Ti(NH)F3* + H* -> Ti(NH)F2* + HF* on N/Ti-terminated TiN (100) / RPBE//rev-vdW-DF2 (remark: freeing the products takes more than this barrier; only an estimate, as no saddle converged; a reactant or product has no intact minimum) / activation barrier with respect to the separately adsorbed reactants 1.57 eV
wurtzite AlN with La on 16.7% of the cation sites, (0001) film at +2% biaxial strain, one quasi-random Al40La8N48 cell / DFT-LDA (remark: not checked against measurements) / cell length a 3.289 Å / lattice parameter c 5.070 Å
the gas-phase dissociative electron attachment e⁻ + MoOCl(OMe) → MoCl(OMe)⁻ + O / CCSD(T)//ωB97X-D3(BJ) (remark: not checked against measurements; a large triples correction) / thermochemical threshold at 0 K 5.35 eV
Nb(110) with 7.3×10¹⁴ cm⁻² F adsorbed on the terrace, etch step *NbF4 + *F → NbF5(g) (the Nb is an adatom, and takes F from the terrace), A = 1.23 nm² per surface cell / rev-vdW-DF2//r2SCAN+rVV10 (remark: not checked against measurements) / energy change of reaction through to fully separated products 3.08 eV / reaction energy excluding product desorption 0.68 eV / desorption energy (E_des) of the gas-phase product 2.41 eV / ΔE_reaction (product adsorbed, most stable form found) 0.55 eV / product desorption energy from the most stable adsorption geometry found 2.53 eV
surface reaction RuO(OH)* + H* → RuO* + H2O* on the Ru/Si-terminated (110) surface of CsCl-type RuSi / optB88-vdW//rev-vdW-DF2 (remark: the same calculation in rev-vdW-DF2 missed its lab check; the saddle is only one stage's, and another may be higher; the barrier may be too low, as DFT didn't follow the whole path; DFT didn't follow the whole path) / activation barrier with respect to the separately adsorbed reactants 1.14 eV
(101)-oriented α-cristobalite SiO2 with a single-silanol surface concentration of 4.9 × 10¹⁴ cm⁻², O atom (in C4H13N2OZr; bonded to H and Zr; accepting an H bond from O) of the adsorbed product of the step O-Zr(NMe2)3* + H2O → O-Zr(NMe2)2(OH)* + HNMe2 (earlier: Zr(NMe2)4 binds at O-H and loses NMe2 as HNMe2), areal coverage of 0.61 per square nanometer / r2SCAN+rVV10 (remark: the product may have lower forms) / oxygen–hydrogen bond length 0.96 Å / oxygen–zirconium bond length 2.07 Å / r(H···A) as hydrogen-bond acceptor from O–H 1.83 Å / height h above the top non-H atom of the adsorbate-free slab 1.5 Å
w-AlN, tantalum at the aluminum position (Ta_Al), most stable configuration of each charge state / HSE06 hybrid DFT (remark: not checked against measurements) / change in defect formation energy at -1.5% volumetric strain under hydrostatic deformation, charge state +1, Fermi level at the VBM 127 meV / change in defect formation energy at +1.5% volumetric strain under hydrostatic deformation, charge state +1, Fermi level at the VBM -122 meV / formation energy at -2% (001) biaxial strain relative to the unstrained crystal, charge state +1, Fermi level at the valence band maximum 231 meV / formation energy at +2% (001) biaxial strain relative to the unstrained crystal, charge state +1, Fermi level at the valence band maximum -219 meV / ΔE_form (-1% strain, uniaxial stress ∥ [100], q = +1, EF at VBM, most stable orientation) 19 meV / ΔE_form (+1% strain, uniaxial stress ∥ [100], q = +1, EF at VBM, most stable orientation) -57 meV
Al3Zr (I4/mmm, tetragonal), cobalt at the aluminum position (Co_Al), Al(4d) site in the D0_23 phase / RPBE (remark: not checked against measurements; it's magnetic in only some functionals) / ΔEf relative to the most stable Co site (Al-rich limit set by E_f = 0 for a native defect) 1.21 eV / ΔEf relative to the most stable Co site (Zr-rich limit set by E_f = 0 for a native defect) 0.27 eV / formation energy relative to the most stable Co site, at the midpoint of the chemical potential range 0.27 eV
wurtzite AlN co-doped with Zn (8.33% of cation sites) and Sn (8.33% of cation sites), zero stress, one Al40Zn4Sn4N48 special quasirandom structure (SQS) / r2SCAN+rVV10 / longitudinal sound velocity v33^D 9.80 km s⁻¹
α-AlF3(01-12) plus one AlF3 unit, reaction AlBr3* → AlBr3(g) at the added Al atom (originally bonded to 5 F), A = 1.92 nm² per surface cell / HSE06-D3(BJ)//r2SCAN+rVV10 (remark: not checked against measurements; a state may be metastable) / ΔE_des of the etch product 2.70 eV
AB-type thermal ALD process (A = Ti(C6H6)2, B = SiH2I2) for TiSi2 on Si-terminated TiSi2(111) in the C54 structure, doses: 10 Pa for 2 s then 100 Pa for 10 s, with 5 s purges / a mean-field microkinetic model on optB88-vdW//rev-vdW-DF2 (worse than guessing on published processes) (remark: this model missed its lab check; the model has no sink for the precursor's carbon, so any that stays limits growth; saturation is unsure, as dense layers rebuild the surface; no growth of TiSi2, with solid SiC favoured; that may be false, as this functional puts deposition too far uphill) / net number of Si atoms deposited per unit area per cycle at 200 °C 0.00 atoms/nm² / net number of Ti atoms deposited per unit area per cycle at 200 °C 0.00 atoms/nm² / net number of Si atoms deposited per unit area per cycle at 300 °C 0.00 atoms/nm² / net number of Ti atoms deposited per unit area per cycle at 300 °C 0.00 atoms/nm²
homonuclear pair of neutral manganese atoms in isolation, lowest-lying state found, unrestricted orbitals / scalar-relativistic r2SCAN / number of excess majority-spin electrons at a distance of 0.35 Å 0.00 / number of excess majority-spin electrons at a distance of 0.4 Å 0.00 / number of excess majority-spin electrons at a distance of 0.45 Å 2 / number of excess majority-spin electrons at a distance of 0.5 Å 2 / number of excess majority-spin electrons at a distance of 0.6 Å 2 / number of excess majority-spin electrons at a distance of 0.7 Å 2